First-principles data

| Compound | Functional | Remark | sum of migration energy along [1-30] and any defect formation energy [eV] | Minimum activation energy over directions, referenced to bulk diffusion [eV] | Activation energy of the triple product sδD_gb minus that of bulk diffusion (easiest direction) [eV] |
|---|---|---|---|---|---|
| Zn diffusion along the Σ5(310)[001] STGB in fcc Rh | r2SCAN meta-GGA | this method missed its lab check; may depend on the cell's width | 1.45 | -2.03 | -2.17 |